compound  case  method  remark  log10 of the reactive uptake coefficient at 300 °C, excluding site blocking by the layer
reaction Ru(dmpd)2* → Ru(CH3C(CH)CHC(CH2)CH3)(dmpd)* + H* on Ru(0001) precovered with 10.1 H per nm²  1.59 nm² cell, dmpd: 2,4-dimethylpentadienyl  harmonic transition-state theory on rev-vdW-DF2  this method missed its lab check on clean surfaces' barriers; the barrier may be too high, as the path starts above the reactants' lowest state; the search may have missed a lower arrangement of the layer; any barrier to entering the layer is left out; only an estimate, as no saddle converged; may be too fast, as any rise to the separated fragments isn't counted  -1.1
reaction Mo((CH3)3CN)2(N(CH3)2)2* → Mo(CH3C(CH2)(CH3)N)((CH3)3CN)(N(CH3)2)2* + H* on Mo(110) precovered with 9.1 O per nm²  1.75 nm² of surface per periodic cell  harmonic transition-state theory on RPBE//rev-vdW-DF2  may be too fast, as any rise to the separated fragments isn't counted  -41.9